First-principles data

Cu₄NiS₇Si₂ (12̄1) surface in #1, terminated by 2 S (out of 7 S), with Cu₄NiSi₂ beneath
functional: DFT (r2SCAN)
work function Φ: 6.58 eV

Br₈Mn₃Sr in #166
functional: r²SCAN+U+rVV10
energy per unit area required to peel a layer from the bulk: 11.5 meV/Å²
energy per atom required to isolate a layer from the bulk: 54 meV/atom
monolayer ionization potential: 7.12 eV
monolayer electron affinity: 3.28 eV

SSeSi in #65, N_S defect
functional: hybrid DFT (HSE06)
remark: further charges may be stable
acceptor level (0/-1) above Ev: 0.97 eV
acceptor level (0/-1) below Ec: 2.07 eV

Mg5CdS6 in C2/m, In on Cd's site
functional: r²SCAN with HSE06 band edges
number of unpaired electrons in the +1 charge state: 0.00
number of unpaired electrons in the 0 charge state: 1
number of unpaired electrons in the -1 charge state: 0.00

akimotoite (MgSiO3) in R-3, (0001) surface, ending in Mg over 3 O
functional: DFT (r2SCAN)
outward shift δz of outer Mg atoms with respect to mid-slab: -0.45 Å

Hf₂In (001) surface in #139, In-terminated, with Hf beneath and, on the other side, Hf-terminated, with Hf beneath
functional: DFT (r2SCAN)
mean surface energy γ: 1.65 J m⁻²
average tensile surface stress (τ11 + τ22)/2: 0.7 N/m

La₆P₂Se₃Si (001) surface in #12, terminated by a half-occupied layer of Si, with La beneath
functional: r²SCAN+rVV10
E_surf: 1.43 J m⁻²

AlTiZr₂ (111) surface in #225, terminated by a half-occupied layer of Ti, with Zr beneath
functional: DFT (r2SCAN)
E_surf: 1.94 J m⁻²

C in #227, nearest-neighbor P_C–Al_C pair
functional: hybrid DFT (HSE06)
double donor level (+2/+1) above Ev: 0.15 eV
double donor level (+2/+1) below Ec: 5.15 eV
donor level (+1/0) above Ev: 0.64 eV
donor level (+1/0) below Ec: 4.66 eV
transition level (0/-2) above Ev: 5.29 eV
transition level (0/-2) below Ec: 0.02 eV

F₉In₂Nb₃ (110) surface in #12, InF-terminated, with F beneath
functional: DFT (r2SCAN)
calculated surface bandgap Eg: 1.43 eV

Al₈B₄O₁₈ (101) surface in #12, terminated by 2 O, with O, a half-occupied layer of Al₂O₂B₄, Al and 2 O beneath, from the bulk band edges
functional: DFT (r2SCAN)
CBM depth below vacuum: 3.07 eV

S₃Ti in #11, F_S defect, Wyckoff position 2e at (0.74, 0.25, 0.45)
functional: r²SCAN+rVV10 with HSE06 band edges
remark: further charges may be stable
donor level (+1/0) above Ev: 1.00 eV
donor level (+1/0) below Ec: 0.08 eV

stannite Cu2CdGeSe4 in I-42m
functional: DFT (r2SCAN)
energy above the ground-state hull: 3 meV/atom
E_coh per atom: 3.27 eV per atom
mass per unit volume: 5.65 g cm⁻³
lab value: density = 5.707 g/cm³ (stannite, 300 K, X-ray)

MgNdSn (110) surface in #139, terminated by a half-occupied layer of Mg, with NdSn beneath
functional: DFT (r2SCAN)
E_surf: 0.96 J m⁻²

BMg₂O₅Ti (100) surface in #55, terminated by a half-occupied layer of Mg, with 2 O, O, 2 O, B, Ti, Ti, B, 2 O, O, 2 O, 4 Mg and 2 O beneath, from the bulk band edges
functional: r²SCAN+U
CBM depth below vacuum: 1.79 eV

Al₄AsSb₃ in #215, Sb_As defect, growth conditions most conducive to defect formation
functional: r²SCAN+rVV10 with HSE06 band edges
remark: Its formation energy is below zero at every Fermi level, so either the crystal takes up this defect in bulk, or a competing phase that would limit it isn't listed
E_f(q = 0, EF = E_VBM): -0.15 eV

half-Heusler CuMgSb (111) surface in #216, terminated by a half-occupied layer of Mg, with Sb beneath and, on the other side, terminated by a half-occupied layer of Mg, with Cu beneath
functional: DFT (r2SCAN)
mean surface energy γ: 0.99 J m⁻²
average tensile surface stress (τ11 + τ22)/2: 0.0 N/m

o-PSi (001) surface, P-terminated, with 2 P beneath, from the bulk band edges
functional: hybrid DFT (HSE06)
CBM depth below vacuum: 3.85 eV

ZnGa2Se4 in P-42m, Zn vacancy
functional: r²SCAN with HSE06 band edges
double donor level (+2/+1) above Ev: 0.41 eV
double donor level (+2/+1) below Ec: 1.77 eV
donor level (+1/0) above Ev: 0.60 eV
donor level (+1/0) below Ec: 1.58 eV
double acceptor level (-1/-2) above Ev: 1.43 eV
double acceptor level (-1/-2) below Ec: 0.74 eV

MgO in #225, nearest-neighbor Hᵢ–Ti_Mg pair
functional: hybrid DFT (HSE06)
remark: shallow levels aren't counted
highest stable q: 3 e
minimum stable defect charge q: -1 e

BCoO₃ in #167, Ge_B defect
functional: r²SCAN with HSE06 band edges
number of unpaired electrons in the +1 charge state: 0.00
number of unpaired electrons in the 0 charge state: 3

Sr2ZnN2 in I4/mmm, C on N's site
functional: r²SCAN with HSE06 band edges
remark: further charges may be stable
ZPL for capture of a valence-band hole (initial charge state -1): 1.11 eV
Franck–Condon relaxation energy on hole trapping by the -1 charge state: 0.37 eV
average phonon energy for hole capture in charge state -1: 49 meV
lower bound to the Huang-Rhys S factor for hole capture at a centre in charge state -1: 7.6
classical hole capture barrier from the configuration coordinate diagram (initial charge -1): 0.37 eV
luminescence band maximum for radiative capture of a hole by the defect with charge -1: 0.74 eV

As₂Se₃ (100) surface in #62, Se-terminated, with AsSe beneath
functional: r²SCAN+rVV10
E_surf: 0.21 J m⁻²

In₂O₃, diffusion of the Ge_In-V_In complex, bixbyite, 2- charge state
functional: hybrid DFT (HSE06)
remark: this method missed its lab check
migration energy Em for 3D transport: 2.13 eV

IrRu₃Y₂ (101̄1) surface in #194, Ir-terminated, with YRu beneath
functional: DFT (r2SCAN)
work function Φ: 3.57 eV

N₄Si₃, diffusion of interstitial iron, β-phase, 1+ charge state, unpaired electrons: 3
functional: hybrid DFT (HSE06)
remark: this method missed its lab check
migration barrier along [0 0 1]: 0.55 eV

huanzalaite (MgO₄W), Oᵢ defect, growth conditions most conducive to defect formation
functional: r²SCAN with HSE06 band edges
E_f(q = +2, EF = E_VBM): 0.97 eV
E_f(q = +1, EF = E_VBM): 1.82 eV
E_f(q = 0, EF = E_VBM): 3.29 eV
E_f(q = -1, EF = E_VBM): 7.00 eV
E_f(q = -2, EF = E_VBM): 10.09 eV

BeCd₄S₅ in #82, Li_Be defect, growth conditions most conducive to defect formation
functional: r²SCAN with HSE06 band edges
E_f(q = +1, EF = E_VBM): 0.97 eV
E_f(q = -1, EF = E_VBM): 1.68 eV

δ1-MoN, dilute Sn impurity
functional: DFT (r2SCAN)
remark: it replaces Mo; with a chemical potential of 0.0 eV for the replaced atom
solution energy E_sol (elemental solute reference): 3.45 eV

GaRh₄Zn₂Zr (101) surface in #123, terminated by a half-occupied layer of Rh, with 2 Zn beneath
functional: DFT (r2SCAN)
work function Φ: 4.60 eV

Nb₃Te (111) surface in #223, terminated by 3 Nb, with Te beneath
functional: DFT (r2SCAN)
work function Φ: 3.55 eV

HfNb₃O₆ (101̄1) surface in #148, O-terminated, with O and HfNb beneath
functional: DFT (r2SCAN)
E_surf: 1.04 J m⁻²